Simulation summary

Ni₃Pd intermetallic (No. 221) (constrained to the Ni₃Fe lattice) was studied in MACE-MPA-0 (machine-learned potential), where its frequency of the lowest Γ-point optical mode (negative values denote imaginary frequencies) equals 182.7 cm⁻¹.
titanium vanadium germanide (TiVGe) (No. 46) was studied in MACE-MPA-0 (machine-learned potential), where its frequency of the lowest Γ-point optical mode (negative values denote imaginary frequencies) equals 96.64 cm⁻¹.
yttrium scandium gallium nitride (YSc₂GaN₄) (No. 65) was studied in r²SCAN, where its frequency of the lowest Γ-point optical mode (negative values denote imaginary frequencies) equals 43.98 cm⁻¹.
copper gold oxide (CuAuO₂) (No. 166) was studied in HSE06, where its frequency of the lowest Γ-point optical mode (negative values denote imaginary frequencies) equals -169.4 cm⁻¹.
Within r²SCAN, Zr₄Si₂CN (No. 164) (biaxially strained by -0.75% in the (0001) plane) is found to have a frequency of the lowest Γ-point optical mode (negative values denote imaginary frequencies) of 86.16 cm⁻¹.
Within PBEsol, barium zinc phosphide (Ba₃Zn₂P₄) (No. 12) is found to have a frequency of the lowest Γ-point optical mode (negative values denote imaginary frequencies) of 56.05 cm⁻¹.
SrGaAlS4 (P4/nbm) was studied in Hartree-Fock, where its frequency of the lowest Γ-point optical mode (negative values denote imaginary frequencies) equals 51.98 cm⁻¹.
Within MACE-MPA-0 (machine-learned potential), Si₂CGe (No. 42) is found to have a frequency of the lowest Γ-point optical mode (negative values denote imaginary frequencies) of 138.6 cm⁻¹.
In2Te5 (I4/m) (-3% biaxial strain in the (001) plane) was studied in HSE12s, where its frequency of the lowest Γ-point optical mode (negative values denote imaginary frequencies) equals 45.31 cm⁻¹.
Within r²SCAN, HfZrIn (P4/nmm) (-3.6% biaxial strain in the (110) plane, other dimensions held) is found to have a frequency of the lowest Γ-point optical mode (negative values denote imaginary frequencies) of 75.65 cm⁻¹.
ZrCuGe2 (P4/nmm) was studied in MACE-MPA-0 (machine-learned potential), where its frequency of the lowest Γ-point optical mode (negative values denote imaginary frequencies) equals 97.84 cm⁻¹.
Within PBEsol, ordered Si₀.₅Sn₀.₅ (No. 187) (biaxially strained by -1% in the (0001) plane) is found to have a frequency of the lowest Γ-point optical mode (negative values denote imaginary frequencies) of 42.06 cm⁻¹, an average lattice thermal conductivity at room temperature of 48.59 W m-1 K-1, a κ_lat ⊥ c at room temperature of 54.12 W m-1 K-1, a κL,c(300 K) of 37.55 W m-1 K-1 and an isotropic average of the lattice thermal conductivity tensor at room temperature in the absence of isotopic disorder of 55.54 W m-1 K-1.